r²SCAN predicts that Cs3TaO4 in I-42m, no. 121 has an E_f of -2.41 eV atom⁻¹.
HSE gives NiAgPd3Al in P-6m2, no. 187 (remark: doubtful: it includes the strain energy of another functional's geometry) an E_f of -0.31 eV atom⁻¹.
BEEF-vdW gives YTaS4 in P2/m, no. 10 an E_f of -1.42 eV atom⁻¹.
GGA-PBEsol predicts that MgHgS2 in Cm has an E_f of -0.79 eV atom⁻¹.
GGA-PBEsol predicts that NbPd6Cu in Amm2 has an E_f of -0.31 eV atom⁻¹.
HSE predicts that BaSrSc2F10 in C2, no. 5 has an E_f of -4.14 eV atom⁻¹.
OFR2 predicts that Pt2SiGe2 in R3m (remark: doubtful: it includes the strain energy of another functional's geometry) has an E_f of 0.08 eV atom⁻¹.
optB86b-vdW gives Ni2Te in Cmcm, no. 63 (remark: doubtful: it includes the strain energy of another functional's geometry) an E_f of -0.07 eV atom⁻¹.
SevenNet-0 (machine-learned potential) predicts that SrCaCd4Al4N8 in P1, no. 1 has an E_f of -0.54 eV atom⁻¹.
rev-vdW-DF2 predicts that YFeI in P-3m1, no. 164 has an E_f of -0.91 eV atom⁻¹.
HSE predicts that PtPdNi6Si4 in Pm, no. 6 (remark: doubtful: it includes the strain energy of another functional's geometry) has an E_f of -0.62 eV atom⁻¹.
MACE-MPA-0 (machine-learned potential) predicts that BiSb3S3Te3 in Pm, no. 6 (remark: doubtful: it includes the strain energy of another functional's geometry) has an E_f of -0.19 eV atom⁻¹.
HSE gives CdGaAlSe3Te in P1, no. 1 an E_f of -0.77 eV atom⁻¹.
r²SCAN gives MgAu2SiSe4 in I-42m, no. 121 an E_f of -0.44 eV atom⁻¹.
optB88-vdW predicts that Sc4STe5 in C2/m (remark: doubtful: it includes the strain energy of another functional's geometry) has an E_f of -1.33 eV atom⁻¹.
HSE gives CaGdSeS in P4mm (remark: not the ground state) an E_f of -2.11 eV atom⁻¹.